When CuV4O10 (C2/m) (double counting: following, bands: pbesol, kelvin: 600) is calculated with PBEsol+DMFT at 600 K, the magnetic-ion contribution to the states at the poorer edge of the DMFT gap (0 if there is no gap or a wide band sets it) is 0.00 %.
We ran r2SCAN+rVV10 on monoclinic O4 Se1 Sn2 (Cm) and found that its mass density is 6.19 g/cm³, its energy relative to competing phases is 67 meV/atom, its atomisation energy per atom is 4.61 eV atom⁻¹ and its DOS at E_F is 0.06 per eV per atom.
Experimentally, Ni3P (I-4) has a density of 7.66 g/cm³ (X-ray). We ran r2SCAN+rVV10 on Ni3P (P42/n) and found that its mass density is 8.13 g/cm³, its atomisation energy per atom is 5.00 eV atom⁻¹ and its DOS at E_F is 0.559 per eV per atom.
We ran r2SCAN+rVV10 on Mg2MoSe3 (P-1) and found that its formation energy is -1.1 eV atom⁻¹.